Formula & Symmetry & Method & Result \\
\hline
Ag2CoLa5 & #55 & r²SCAN & principal EFG component Vzz at the Co site -8.75 ×10²¹ V/m²; quadrupole asymmetry parameter for cobalt 0.62; absolute value of eQV_zz/h at the cobalt nucleus 88.9 MHz; highest nuclear quadrupole resonance frequency of cobalt 18.3 MHz; principal EFG component Vzz at the Ag site 8.92 ×10²¹ V/m²; quadrupole asymmetry parameter for silver 0.91 \\
AgBr6K2Y & #14 & r²SCAN+rVV10 & principal EFG component Vzz at the K site -0.66 ×10²¹ V/m²; quadrupole asymmetry parameter for potassium 0.26; absolute value of eQV_zz/h at the potassium nucleus 0.963 MHz; highest nuclear quadrupole resonance frequency of potassium 0.487 MHz; principal EFG component Vzz at the Ag site 1.55 ×10²¹ V/m²; quadrupole asymmetry parameter for silver 0.98 \\
La2Ni3Sn5 & #72 & r²SCAN & principal EFG component Vzz at the La site 1.78 ×10²¹ V/m²; quadrupole asymmetry parameter for lanthanum 0.49; absolute value of eQV_zz/h at the lanthanum nucleus 8.88 MHz; highest nuclear quadrupole resonance frequency of lanthanum 1.86 MHz \\
GaNSc2Ti & #123 & r²SCAN & principal EFG component Vzz at the N site -1.14 ×10²¹ V/m²; quadrupole asymmetry parameter for nitrogen 0.00; absolute value of eQV_zz/h at the nitrogen nucleus 0.564 MHz; highest nuclear quadrupole resonance frequency of nitrogen 0.423 MHz \\
CrMnN2 & #194 & r²SCAN & principal EFG component Vzz at the Mn site -3.09 ×10²¹ V/m²; quadrupole asymmetry parameter for manganese 0.15; absolute value of eQV_zz/h at the manganese nucleus 24.6 MHz; highest nuclear quadrupole resonance frequency of manganese 7.35 MHz; principal EFG component Vzz at the Cr site 1.27 ×10²¹ V/m²; quadrupole asymmetry parameter for chromium 0.70 \\
Al3MoZr4 & #123 & r²SCAN & principal EFG component Vzz at the Mo site 1.46 ×10²¹ V/m²; quadrupole asymmetry parameter for molybdenum 0.00; absolute value of eQV_zz/h at the molybdenum nucleus 0.777 MHz; highest nuclear quadrupole resonance frequency of molybdenum 0.233 MHz \\
BaGaSr2 & #63 & r²SCAN & principal EFG component Vzz at the Ba site -9.07 ×10²¹ V/m²; quadrupole asymmetry parameter for barium 0.06; absolute value of eQV_zz/h at the barium nucleus 51.8 MHz; highest nuclear quadrupole resonance frequency of barium 25.9 MHz; principal EFG component Vzz at the Sr site 3.18 ×10²¹ V/m²; quadrupole asymmetry parameter for strontium 0.57 \\
CoGe7Y3 & #38 & r²SCAN & principal EFG component Vzz at the Co site 1.52 ×10²¹ V/m²; quadrupole asymmetry parameter for cobalt 0.54; absolute value of eQV_zz/h at the cobalt nucleus 15.4 MHz; highest nuclear quadrupole resonance frequency of cobalt 3.20 MHz \\
C14H12CdN8S2 & #2 & r²SCAN+rVV10 & principal EFG component Vzz at the Cd site 9.21 ×10²¹ V/m²; quadrupole asymmetry parameter for cadmium 0.41; principal EFG component Vzz at the S site 21.2 ×10²¹ V/m²; quadrupole asymmetry parameter for sulfur 0.24; absolute value of eQV_zz/h at the sulfur nucleus 35.6 MHz; highest nuclear quadrupole resonance frequency of sulfur 18.0 MHz \\
Bi2CTi4 & #55 & r²SCAN & principal EFG component Vzz at the C site -1.51 ×10²¹ V/m²; quadrupole asymmetry parameter for carbon 0.23; principal EFG component Vzz at the Bi site -26.5 ×10²¹ V/m²; quadrupole asymmetry parameter for bismuth 0.48; absolute value of eQV_zz/h at the bismuth nucleus 270 MHz; highest nuclear quadrupole resonance frequency of bismuth 44.2 MHz \\
CaCr2O4 & Fd-3m & r²SCAN+U & principal EFG component Vzz at the Ca site 0.00 ×10²¹ V/m²; principal EFG component Vzz at the Cr site -2.76 ×10²¹ V/m²; quadrupole asymmetry parameter for chromium 0.00; absolute value of eQV_zz/h at the chromium nucleus 10.0 MHz; highest nuclear quadrupole resonance frequency of chromium 5.01 MHz; principal EFG component Vzz at the O site -4.42 ×10²¹ V/m² \\
Br6KPuTl2 & #14 & r²SCAN+U & principal EFG component Vzz at the K site 0.71 ×10²¹ V/m²; quadrupole asymmetry parameter for potassium 0.53; absolute value of eQV_zz/h at the potassium nucleus 1.04 MHz; highest nuclear quadrupole resonance frequency of potassium 0.544 MHz; principal EFG component Vzz at the Tl site 5.42 ×10²¹ V/m²; quadrupole asymmetry parameter for thallium 0.40 \\
TaPd9In2 & P4/mmm & r²SCAN & principal EFG component Vzz at the In site 0.98 ×10²¹ V/m²; quadrupole asymmetry parameter for indium 0.00; absolute value of eQV_zz/h at the indium nucleus 18.2 MHz; highest nuclear quadrupole resonance frequency of indium 3.03 MHz \\
CuNi7Pt2 & #2 & r²SCAN & principal EFG component Vzz at the Cu site -1.45 ×10²¹ V/m²; quadrupole asymmetry parameter for copper 0.84; absolute value of eQV_zz/h at the copper nucleus 7.73 MHz; highest nuclear quadrupole resonance frequency of copper 4.29 MHz \\
AsBi2Y3 & #164 & r²SCAN+rVV10 & principal EFG component Vzz at the Bi site -0.28 ×10²¹ V/m²; quadrupole asymmetry parameter for bismuth 0.00; absolute value of eQV_zz/h at the bismuth nucleus 2.83 MHz; highest nuclear quadrupole resonance frequency of bismuth 0.471 MHz; principal EFG component Vzz at the As site -1.70 ×10²¹ V/m²; quadrupole asymmetry parameter for arsenic 0.00 \\
La4Zn3Ge & P4/mmm & r²SCAN & principal EFG component Vzz at the Ge site 5.53 ×10²¹ V/m²; quadrupole asymmetry parameter for germanium 0.00; absolute value of eQV_zz/h at the germanium nucleus 26.2 MHz; highest nuclear quadrupole resonance frequency of germanium 4.37 MHz \\
CuSTa5 & #216 & r²SCAN & principal EFG component Vzz at the Cu site 1.67 ×10²¹ V/m²; quadrupole asymmetry parameter for copper 0.00; absolute value of eQV_zz/h at the copper nucleus 8.90 MHz; highest nuclear quadrupole resonance frequency of copper 4.45 MHz; principal EFG component Vzz at the S site -1.87 ×10²¹ V/m²; quadrupole asymmetry parameter for sulfur 0.00 \\
ordered ScPt2In0.5Al0.5 & #164 & r²SCAN & principal EFG component Vzz at the Sc site -1.88 ×10²¹ V/m²; quadrupole asymmetry parameter for scandium 0.00; absolute value of eQV_zz/h at the scandium nucleus 10.0 MHz; highest nuclear quadrupole resonance frequency of scandium 2.14 MHz; principal EFG component Vzz at the In site 15.4 ×10²¹ V/m²; quadrupole asymmetry parameter for indium 0.00 \\
ordered Ba0.5Ca0.5Zn2 & #71 & r²SCAN & principal EFG component Vzz at the Ba site -6.81 ×10²¹ V/m²; quadrupole asymmetry parameter for barium 0.14; absolute value of eQV_zz/h at the barium nucleus 38.9 MHz; highest nuclear quadrupole resonance frequency of barium 19.5 MHz; principal EFG component Vzz at the Ca site 0.82 ×10²¹ V/m²; quadrupole asymmetry parameter for calcium 0.97 \\
FOSm & #62 & r²SCAN & principal EFG component Vzz at the O site -0.74 ×10²¹ V/m²; quadrupole asymmetry parameter for oxygen 0.89; absolute value of eQV_zz/h at the oxygen nucleus 0.456 MHz; highest nuclear quadrupole resonance frequency of oxygen 0.123 MHz; principal EFG component Vzz at the F site -1.36 ×10²¹ V/m²; quadrupole asymmetry parameter for fluorine 0.42 \\
MgFeIr4Ga2 & P4/mmm & r²SCAN & principal EFG component Vzz at the Mg site -0.08 ×10²¹ V/m²; quadrupole asymmetry parameter for magnesium 0.00; absolute value of eQV_zz/h at the magnesium nucleus 0.407 MHz; highest nuclear quadrupole resonance frequency of magnesium 0.122 MHz; principal EFG component Vzz at the Fe site 0.79 ×10²¹ V/m²; quadrupole asymmetry parameter for iron 0.00 \\
Ca2BiCrO6 & P21/m & r²SCAN+U & principal EFG component Vzz at the Cr site -1.59 ×10²¹ V/m²; quadrupole asymmetry parameter for chromium 0.10; absolute value of eQV_zz/h at the chromium nucleus 5.77 MHz; highest nuclear quadrupole resonance frequency of chromium 2.89 MHz; principal EFG component Vzz at the Bi site 18.3 ×10²¹ V/m²; quadrupole asymmetry parameter for bismuth 0.40 \\
CaCu6Sn6 & #71 & r²SCAN & principal EFG component Vzz at the Ca site -0.38 ×10²¹ V/m²; quadrupole asymmetry parameter for calcium 0.99; absolute value of eQV_zz/h at the calcium nucleus 0.378 MHz; highest nuclear quadrupole resonance frequency of calcium 0.072 MHz \\
GaRu2Sc3 & #123 & r²SCAN & principal EFG component Vzz at the Ru site 1.89 ×10²¹ V/m²; quadrupole asymmetry parameter for ruthenium 0.00; absolute value of eQV_zz/h at the ruthenium nucleus 21.0 MHz; highest nuclear quadrupole resonance frequency of ruthenium 6.30 MHz; principal EFG component Vzz at the Ga site -2.82 ×10²¹ V/m²; quadrupole asymmetry parameter for gallium 0.00 \\
F4PdRb2 & #123 & r²SCAN & principal EFG component Vzz at the Rb site 1.81 ×10²¹ V/m²; quadrupole asymmetry parameter for rubidium 0.28; absolute value of eQV_zz/h at the rubidium nucleus 5.85 MHz; highest nuclear quadrupole resonance frequency of rubidium 2.96 MHz; principal EFG component Vzz at the F site 14.5 ×10²¹ V/m²; quadrupole asymmetry parameter for fluorine 0.04 \\
B6Ta4Ti & #65 & r²SCAN & principal EFG component Vzz at the Ti site -1.95 ×10²¹ V/m²; quadrupole asymmetry parameter for titanium 0.90; absolute value of eQV_zz/h at the titanium nucleus 11.7 MHz; highest nuclear quadrupole resonance frequency of titanium 2.28 MHz \\
ClO2SbSr & #63 & r²SCAN & principal EFG component Vzz at the Cl site -0.83 ×10²¹ V/m²; quadrupole asymmetry parameter for chlorine 0.21; absolute value of eQV_zz/h at the chlorine nucleus 1.65 MHz; highest nuclear quadrupole resonance frequency of chlorine 0.829 MHz \\
Cs2Zn5(HPO4)6·4H2O & #2 & r²SCAN+rVV10 & principal EFG component Vzz at the Cs site 5.31 ×10²¹ V/m²; quadrupole asymmetry parameter for cesium 0.77; absolute value of eQV_zz/h at the cesium nucleus 0.440 MHz; highest nuclear quadrupole resonance frequency of cesium 0.088 MHz \\
Ca3Cl12Tl5 & #189 & r²SCAN+rVV10 & principal EFG component Vzz at the Ca site -0.98 ×10²¹ V/m²; quadrupole asymmetry parameter for calcium 0.82; absolute value of eQV_zz/h at the calcium nucleus 0.963 MHz; highest nuclear quadrupole resonance frequency of calcium 0.192 MHz \\
CsBaFe3F12 & C2/c & r²SCAN+U & principal EFG component Vzz at the Cs site 3.28 ×10²¹ V/m²; quadrupole asymmetry parameter for cesium 0.51; absolute value of eQV_zz/h at the cesium nucleus 0.272 MHz; highest nuclear quadrupole resonance frequency of cesium 0.057 MHz; principal EFG component Vzz at the Ba site -9.96 ×10²¹ V/m²; quadrupole asymmetry parameter for barium 0.15 \\
SrAuZn2In & I4mm & r²SCAN & principal EFG component Vzz at the Sr site 2.55 ×10²¹ V/m²; quadrupole asymmetry parameter for strontium 0.00; absolute value of eQV_zz/h at the strontium nucleus 18.8 MHz; highest nuclear quadrupole resonance frequency of strontium 3.14 MHz; principal EFG component Vzz at the Zn site 0.98 ×10²¹ V/m²; quadrupole asymmetry parameter for zinc 0.86 \\
Cd2NiO6Te & #14 & r²SCAN+U & principal EFG component Vzz at the Cd site -6.47 ×10²¹ V/m²; quadrupole asymmetry parameter for cadmium 0.35; principal EFG component Vzz at the Ni site -1.40 ×10²¹ V/m²; quadrupole asymmetry parameter for nickel 0.91; absolute value of eQV_zz/h at the nickel nucleus 5.50 MHz; highest nuclear quadrupole resonance frequency of nickel 3.11 MHz \\